First-principles data

α-cristobalite SiO$_{2}$(101) with 2.4 trimethylsilyl ether groups/nm² and 2.4 OH/nm², recoil ejection of Si(CH3)3 from the surface, single trajectory, recoil energy 9.128 eV, whole Si(CH$_{3}$)$_{3}$ group kicked along the outward surface normal, 1 Si–O bond to the surface, group's Si atom 2.25 Å below the topmost atom, 1.63 nm² cell, 0 K | r²SCAN molecular dynamics | magnetic moment summed over the atomic spheres of the Si(CH$_{3}$)$_{3}$ at 11.8 fs 0.00 Bohr magnetons | magnetic moment summed over the atomic spheres of the Si(CH$_{3}$)$_{3}$ at 23.8 fs 0.00 Bohr magnetons | magnetic moment summed over the atomic spheres of the Si(CH$_{3}$)$_{3}$ at 37.3 fs 0.00 Bohr magnetons | magnetic moment summed over the atomic spheres of the Si(CH$_{3}$)$_{3}$ at 55.3 fs 0.00 Bohr magnetons | magnetic moment summed over the atomic spheres of the Si(CH$_{3}$)$_{3}$ at 74.8 fs 0.00 Bohr magnetons | magnetic moment summed over the atomic spheres of the Si(CH$_{3}$)$_{3}$ at 98.8 fs 0.06 Bohr magnetons